Within r2SCAN's bands fitted to HSE06's (with spin-orbit coupling), trigonal Li₂LaScCd₂Sb₂As₂ (P-3m1, No. 164) (temperature: 300, bands: hse06, doping: 20) is found to have a band gap Eg used in the calculation (HSE06 including spin–orbit interaction, overlap counted as negative) of 0.36 eV.
Within r2SCANh, Na2CuTiO4 (P-1) (remark: the magnetic order is undecided) is found to have a net spin moment of 0.00 μB/atom.
Within r2SCAN meta-GGA, Tl2In4Ga4Te19 (P-4) (temperature: 600, carriers: electrons, doping: 19) is found to have an n-type power factor anisotropy at 600 K (AMSET, best-axis peak over worst-axis value at the same doping) of 1.0, a peak dimensionless figure of merit for electron carriers at 600 K with an assumed phonon thermal conductivity κph of 0.36, an electron deformation potential of 0.6 eV, an electronic contribution to the dielectric constant as entered in AMSET of 11.7, a static dielectric constant used in AMSET of 25.2 and an effective POP energy of 11 meV.
tetragonal silver magnesium aluminum telluride (AgMg₂AlTe₄) (I-4, No. 82) (wavelength: 355, thickness: 2000, diameter: 80, bias: 5, gap: HSE06, bands: semilocal) was studied in HSE06, with r2SCAN's spin-orbit correction, where its calculated photodiode Eg equals 2.31 eV.
hexagonal Rh-Pd-Be-Al compound RhPdBeAl₅ (P-6m2, No. 187) (spin-orbit: if heavy) was studied in phonons alone in r2SCAN, at 300 K, where its electron-phonon resistivity ρe-ph at T = 300 K equals 12.49 uOhm cm and its electronic mean free path ℓ at T = 300 K from r²SCAN, with any spin–orbit coupling correction included equals 22.6 nm.
A (010) slab of triclinic cesium thallium tin sulfide (CsTl₃Sn₄S₆) (P-1, No. 2) was studied in r2SCAN+rVV10, where its surface energy γ equals 0.29 J/m2.
Within r2SCAN meta-GGA, tetragonal vanadium dioxide (I-4m2, No. 119) is found to have a volumetric mass density of 4.01 g/cc, a formation energy with respect to competing phases of 197 meV per atom, an energy of cohesion of 5.89 eV/atom and a DOS at the Fermi level of 0.39 per eV per atom. As measured, VO2 (P21/c) has a density of 4.65 g/cm³ (specific gravity) and a cohesive energy of 5.96 eV per atom (heats of formation).
tetragonal bismuth oxide iodide (P4/nmm, No. 129) was studied in r2SCAN meta-GGA, where its modulus of rigidity equals 16 GPa and its tensile modulus equals 40 GPa.